First-principles data

Calculations on a slab model of the (110) surface of BiCaCu (~9 Å thick, outermost Ca replaced by Ba) with r2SCAN meta-GGA yield an electronic density of states near the Fermi level (within about 0.2 eV) of 0.177 states/eV per atom. With HSE06 hybrid DFT, we obtain for In4Rh3 (0001) (R-3m, no. 166) (slab thickness = 14.5 Å) an electronic density of states near the Fermi level (within about 0.2 eV) of 0.396 states/eV per atom. With N12, we obtain for HfNbNiSi2 (010) (C2/m, no. 12) (slab thickness = 3.8 Å) an electronic density of states near the Fermi level (within about 0.2 eV) of 0.668 states/eV per atom. With HSE06 hybrid DFT, we obtain for Ca3Mg4Sc (110) (P4/mmm, no. 123) (slab thickness = 13.4 Å) an electronic density of states near the Fermi level (within about 0.2 eV) of 0.683 states/eV per atom. With optPBE-vdW, we obtain for the (001) surface of VCoSi (Pnma) (6.8 Å film) an electronic density of states near the Fermi level (within about 0.2 eV) of 1.224 states/eV per atom. With r2SCAN meta-GGA, we obtain for Mo5Ti3 (C2/m, no. 12) an electronic density of states near the Fermi level (within about 0.2 eV) of 1.009 states/eV per atom. Calculations on Cr2Mn3Al (P4/mmm) with r2SCAN meta-GGA yield an electronic density of states near the Fermi level (within about 0.2 eV) of 0.492 states/eV per atom, a Voigt–Reuss–Hill shear modulus of 150.5 GPa, an isotropic Young's modulus in the Voigt–Reuss–Hill (VRH) scheme of 376.4 GPa, a stiffness matrix element C11 of 485.5 GPa, a stiffness matrix element C12 of 144.6 GPa and a stiffness matrix element C13 of 141.4 GPa. Calculations on an isolated sheet of S3SeTaW (Pm, no. 6) (layer number N = 1) with r2SCAN+D3(BJ) yield an electronic density of states near the Fermi level (within about 0.2 eV) of 0.353 states/eV per atom. With DFT (PBEsol), we obtain for Al2FeMn (Fm-3m, no. 225) an electronic density of states near the Fermi level (within about 0.2 eV) of 1.152 states/eV per atom, an average Fermi velocity of 2.189 10⁵ m/s, a spin polarisation in the vicinity of the Fermi level of -83.39 %, a stiffness matrix element C11 of 162.1 GPa, a stiffness matrix element C12 of 173.1 GPa and a stiffness matrix element C44 of 118.2 GPa. Calculations on Au2MgSc (P6_3/mmc, no. 194) with optPBE-vdW yield an electronic density of states near the Fermi level (within about 0.2 eV) of 0.667 states/eV per atom. With r2SCAN meta-GGA, we obtain for a sheet of MnPdTe2 (R3m) (2 layers) an electronic density of states near the Fermi level (within about 0.2 eV) of 0.438 states/eV per atom, a spin polarisation in the vicinity of the Fermi level of 26.57 % and a highest spin moment of any atom of 4.131 μB. Calculations on the (10-10) surface of LaRhIn (P-62m) (6.5 Å film) with HSE06 hybrid DFT yield an electronic density of states near the Fermi level (within about 0.2 eV) of 0.555 states/eV per atom. With PBEsol+SOC, we obtain for Cu2NiO3 (010) (Pmmn, no. 59) (slab thickness = 18.7 Å) (remark: not the ground state) an electronic density of states near the Fermi level (within about 0.2 eV) of 0.589 states/eV per atom, a highest spin moment of any atom of 1.333 μB and a largest single-atom μ_orb (magnitude) of 0.122 μB. Calculations on a (11-20) film of Fe3CoNi (about 7 Å thick) with WC (remark: not the ground state) yield an electronic density of states near the Fermi level (within about 0.2 eV) of 1.020 states/eV per atom, a spin polarisation in the vicinity of the Fermi level of -62.26 % and a highest spin moment of any atom of 3.035 μB. With r2SCAN+D3(BJ), we obtain for Rh2SnY (P6_3/mmc, no. 194) an electronic density of states near the Fermi level (within about 0.2 eV) of 0.664 states/eV per atom. With DFT-LDA, we obtain for the (10-10) surface of ReB2-type WB2 (P63/mmc) (10.1 Å film) an electronic density of states near the Fermi level (within about 0.2 eV) of 0.232 states/eV per atom.